Computed values

formula & symmetry & case & functional & result \\
\hline
TiSnSe$_4$ & C2/m & - & LDA & density of states within about 0.4 eV of the Fermi level 0.396 states/eV per atom \\
CaRu$_2$SiGe & I4mm & - & HSE06 & density of states within about 0.4 eV of the Fermi level 0.262 states/eV per atom \\
Ti$_4$Ag & I4/mmm & - & HSE06 & density of states within about 0.4 eV of the Fermi level 0.801 states/eV per atom \\
BaCu$_3$Si & P4/nmm & - & r²SCAN & density of states within about 0.4 eV of the Fermi level 0.470 states/eV per atom \\
TaNbCo & P4/nbm & 2/2 superlattice & r²SCAN & density of states within about 0.4 eV of the Fermi level 0.899 states/eV per atom \\
MgCdTe2 & P4/mmm & 1 + 1 superlattice & LDA & density of states within about 0.4 eV of the Fermi level 0.319 states/eV per atom \\
LaCoBi$_2$ & P4/nmm & - & r²SCAN & density of states within about 0.4 eV of the Fermi level 0.531 states/eV per atom; spin polarisation near the Fermi level -29.76 %; largest spin moment on one atom 1.425 μB \\
TaRu & P4/nmm & - & vdW-DF3-opt2 & density of states within about 0.4 eV of the Fermi level 0.884 states/eV per atom \\
IrFe$_2$Co$_2$Ni & P2$_1$ & 2/2 superlattice & PBEsol & density of states within about 0.4 eV of the Fermi level 1.376 states/eV per atom; spin polarisation near the Fermi level -9.01 %; largest spin moment on one atom 2.352 μB \\
MoMnFeGa & F-43m & - & PBEsol & density of states within about 0.4 eV of the Fermi level 0.605 states/eV per atom \\
PtWSe4 & R-3m & 2 + 2 superlattice & r²SCAN+rVV10 & density of states within about 0.4 eV of the Fermi level 0.306 states/eV per atom \\
Ca$_2$Co$_2$SnSi & P4mm & 1/1 superlattice & v2-sregTM & density of states within about 0.4 eV of the Fermi level 0.736 states/eV per atom \\
ZrRu$_2$Si$_2$ & I4/mmm & - & HSE06 & density of states within about 0.4 eV of the Fermi level 0.269 states/eV per atom \\
PdPtZn$_2$O$_4$ & R-3m & 2/2 superlattice & LDA & density of states within about 0.4 eV of the Fermi level 0.614 states/eV per atom \\
Hf2AgN & P6_3/mmc, hexagonal & - & r²SCAN+SOC & density of states within about 0.4 eV of the Fermi level 0.429 states/eV per atom \\
Ni$_2$Sn$_2$Al & P-3m1 & - & HSE12s & density of states within about 0.4 eV of the Fermi level 0.306 states/eV per atom \\
VNi$_3$ & Pmmn & - & r²SCAN & density of states within about 0.4 eV of the Fermi level 0.824 states/eV per atom \\
Co4CuAg & P4/mmm & 1 + 1 superlattice & WC & density of states within about 0.4 eV of the Fermi level 0.935 states/eV per atom; spin polarisation near the Fermi level -57.25 %; largest spin moment on one atom 1.619 μB; magnetocrystalline anisotropy (positive for an easy axis) -0.052 meV/atom; magnetocrystalline anisotropy per volume (positive for an easy axis) -0.712 MJ/m³; orbital moment of the most magnetic element 0.076 μB \\
CrRh$_5$ & P4/mmm & - & PBEsol & density of states within about 0.4 eV of the Fermi level 1.199 states/eV per atom \\
Pt2Ag & P-3m1 & - & rMS-RPBEl & density of states within about 0.4 eV of the Fermi level 0.975 states/eV per atom \\
SnBiSe$_3$ & P2$_1$/m & - & rSCAN & density of states within about 0.4 eV of the Fermi level 0.388 states/eV per atom \\
TaTe$_2$ & P-6m2 & - & rev-vdW-DF2 & density of states within about 0.4 eV of the Fermi level 0.728 states/eV per atom \\
WRe$_4$Al & F-43m & - & r²SCAN+SOC & density of states within about 0.4 eV of the Fermi level 0.760 states/eV per atom \\
Ru$_6$Co$_4$CuNi & P3m1 & 1/1 superlattice & PBEsol & density of states within about 0.4 eV of the Fermi level 0.952 states/eV per atom; spin polarisation near the Fermi level -25.28 %; largest spin moment on one atom 1.756 μB \\